DFT-r2SCAN gives CdCu2SiSTe2Se in Cm, No. 8 ([100], [010] shear strain component = +3.6%) (remark: without LO-TO splitting) a highest-frequency Γ mode without LO–TO splitting of 435 cm^-1.
PET-OMat-S (machine-learned potential) gives HfTa2N in P4/nmm (at 2 GPa) (remark: without LO-TO splitting) a highest-frequency Γ mode without LO–TO splitting of 552 cm^-1.
PET-MAD-S 1.6 (machine-learned potential) predicts that Be4CsP2As in P4/mmm, No. 123 (remark: without LO-TO splitting) has a highest-frequency Γ mode without LO–TO splitting of 574 cm^-1.
DFT-r2SCAN gives GaIn6P2As5 in R3m, No. 160 (remark: without LO-TO splitting) a highest-frequency Γ mode without LO–TO splitting of 328 cm^-1.